Q: What does r²SCAN give for Zr2FePd in P4/mmm (spins 120° spiral)?
A: The mean density of states in a window of roughly ±0.4 eV centred on EF is 0.933 states/eV per atom.

Task: estimate the HSE06 result for trigonal Sr2AgHgBi2 in P3m1 ((0001)-plane biaxial strain: -0.75%).
Answer: mean density of states in a window of roughly ±0.4 eV centred on EF 0.173 states/eV per atom

Task: estimate the r²SCAN result for orthorhombic C10H6As4O4 in Fmmm ((001)-plane biaxial strain: +2.4%).
Answer: mean density of states in a window of roughly ±0.4 eV centred on EF 0.050 states/eV per atom

Task: estimate the r²SCAN result for orthorhombic Cr2O in Pbcn (at the lattice parameters of Cr2N).
Answer: mean density of states in a window of roughly ±0.4 eV centred on EF 1.066 states/eV per atom, G_VRH 90.14 GPa, Hill Young's modulus EH 245.8 GPa, polycrystalline Poisson's ratio ν (Hill average) 0.363, longitudinal sound velocity vl (polycrystalline) 7.721 km s⁻¹ and polycrystalline shear wave velocity 3.578 km s⁻¹

Q: What does LAK give for orthorhombic MoO2 (molybdenum(IV) oxide) in Pbcn?
A: The mean density of states in a window of roughly ±0.4 eV centred on EF is 0.313 states/eV per atom.

Q: What does GGA-PBEsol give for monoclinic Sc8C2N2Se3S in C2/m ((001)-plane biaxial strain: -1.5%)?
A: The mean density of states in a window of roughly ±0.4 eV centred on EF is 0.263 states/eV per atom, the E(ε) − E(0) is 6.380 meV/atom and the average in-plane normal stress (+ tensile, − compressive) is -4.471 GPa.

Q: What does vdW-DF give for orthorhombic In6NSb5 in Pmm2?
A: The mean density of states in a window of roughly ±0.4 eV centred on EF is 0.154 states/eV per atom.

Q: What does LDA give for monoclinic In8Pb2AsP3 in Pm?
A: The mean density of states in a window of roughly ±0.4 eV centred on EF is 0.315 states/eV per atom.

Q: What does r²SCAN give for orthorhombic MnGa2BiO8 in Cmmm (at the lattice parameters of MnGa2SbO8)?
A: The mean density of states in a window of roughly ±0.4 eV centred on EF is 0.210 states/eV per atom, the spin polarization near the Fermi level is 85.57 % and the maximum spin magnetic moment on a single atom is 2.337 Bohr magnetons.

Task: estimate the optPBE-vdW result for orthorhombic Sn2Hg6Se6TeS in Imm2.
Answer: mean density of states in a window of roughly ±0.4 eV centred on EF 0.319 states/eV per atom

Q: What does r²SCAN give for trigonal CdCu7O8 in P3m1 ((0001)-plane biaxial strain: -1.5%)?
A: The mean density of states in a window of roughly ±0.4 eV centred on EF is 0.992 states/eV per atom, the E(ε) − E(0) is 2.401 meV/atom and the average in-plane normal stress (+ tensile, − compressive) is -2.168 GPa.

Q: What does r²SCAN give for monoclinic Sr2Mg2ZnAu3Al4 in Cm (remark: doubtful)?
A: The mean density of states in a window of roughly ±0.4 eV centred on EF is 0.332 states/eV per atom.

Task: estimate the r2SCAN+D3(BJ) result for trigonal Sc3TeS2 in P-3m1 ((0001)-plane biaxial strain: -0.75%).
Answer: mean density of states in a window of roughly ±0.4 eV centred on EF 0.556 states/eV per atom, E(ε) − E(0) 1.075 meV/atom and average in-plane normal stress (+ tensile, − compressive) -0.947 GPa

Task: estimate the r2SCAN+rVV10 result for trigonal Hf4NbSe5Te5 in P3m1.
Answer: mean density of states in a window of roughly ±0.4 eV centred on EF 0.291 states/eV per atom

Task: estimate the HSE06 result for monoclinic SnGe5 in P21/m ((001)-plane biaxial strain: +1.5%).
Answer: mean density of states in a window of roughly ±0.4 eV centred on EF 0.032 states/eV per atom

Task: estimate the GGA-PBEsol result for trigonal NaPb3Ta2O9 in P-3m1.
Answer: mean density of states in a window of roughly ±0.4 eV centred on EF 0.668 states/eV per atom